First-principles data

compound  symmetry  theory  theoretical density [g cm⁻³]  ΔE vs. competing phases [meV atom⁻¹]  cohesive energy (E_coh) [eV atom⁻¹]  D(EF) [per eV per atom]
HgTiNbAsS2  R3m  r²SCAN+rVV10  6.58  108  4.59  0.43